Simulation summary

| Formula | Space group | System | Method | Remark | Result |
|---|---|---|---|---|---|
| InGa2 | No. 139 | (001) biaxial strain, ε = +3% | r2SCAN+SOC | - | electronic DOS in a window of about ±0.2 eV centered on the Fermi energy 0.409 states/eV per atom; average vF 14.04 10⁵ m/s |
| SrZn2Sb2 | No. 164 | uniaxially strained by +2.4% along [1-100] | rev-vdW-DF2 | - | electronic DOS in a window of about ±0.2 eV centered on the Fermi energy 0.056 states/eV per atom |
| Ni3CuAl6 | P3m1 | +0.75% shear strain between [1-100] and [0001] | SOGGA | - | electronic DOS in a window of about ±0.2 eV centered on the Fermi energy 0.236 states/eV per atom; strain energy Es 0.223 meV atom⁻¹; shear stress component 0.694 GPa |
| Y2Pt2In | No. 127 | (001) biaxial strain, ε = +3% | HSE06 hybrid DFT | doubtful | electronic DOS in a window of about ±0.2 eV centered on the Fermi energy 0.385 states/eV per atom |
| Zr4B2SbS | No. 187 | - | TM | - | electronic DOS in a window of about ±0.2 eV centered on the Fermi energy 0.361 states/eV per atom |
| Nb2NiPt | P2/m | - | SCAN+rVV10 | - | electronic DOS in a window of about ±0.2 eV centered on the Fermi energy 0.943 states/eV per atom |
| AuCu2AsSe4 | No. 111 | - | DFT-LDA | - | electronic DOS in a window of about ±0.2 eV centered on the Fermi energy 0.578 states/eV per atom |
| FeCo2Ni | No. 119 | - | TM | - | electronic DOS in a window of about ±0.2 eV centered on the Fermi energy 0.759 states/eV per atom; average vF 3.590 10⁵ m/s; spin polarization near the Fermi level -59.56 %; maximum spin magnetic moment on a single atom 2.625 μ_B |
| ZrSnSSe3 | No. 8 | - | v2-sregTM | - | electronic DOS in a window of about ±0.2 eV centered on the Fermi energy 0.175 states/eV per atom |
| Cu4Sn | No. 166 | - | DFT (PBEsol) | - | electronic DOS in a window of about ±0.2 eV centered on the Fermi energy 0.294 states/eV per atom |
| rock-salt NpSe | - | - | DFT-LDA | - | electronic DOS in a window of about ±0.2 eV centered on the Fermi energy 3.724 states/eV per atom; average vF 0.954 10⁵ m/s; spin polarization near the Fermi level 82.36 %; G_Hill 44.54 GPa; E_Hill 115.5 GPa; c11 278.8 GPa |
| MoWTiHf2N5 | No. 44 | - | r2SCAN meta-GGA | - | electronic DOS in a window of about ±0.2 eV centered on the Fermi energy 0.347 states/eV per atom |
| Co3BSn | No. 221 | shear strain of +1.5% between the [001] and [110] directions | DFT (PBEsol) | - | electronic DOS in a window of about ±0.2 eV centered on the Fermi energy 0.671 states/eV per atom; strain energy Es 0.552 meV atom⁻¹; shear stress component 1.059 GPa |
| α-Sr2VO4 | No. 139 | - | DFT-LDA | - | electronic DOS in a window of about ±0.2 eV centered on the Fermi energy 0.335 states/eV per atom; spin polarization near the Fermi level 78.60 %; maximum spin magnetic moment on a single atom 0.576 μ_B |
| Ti3VB4 | No. 8 | uniaxially strained by +1.5% along [100] | TM | - | electronic DOS in a window of about ±0.2 eV centered on the Fermi energy 0.475 states/eV per atom |
| TiNb4 | No. 12 | uniaxially strained by -1.6% along [100] | vdW-DF-cx | - | electronic DOS in a window of about ±0.2 eV centered on the Fermi energy 1.514 states/eV per atom |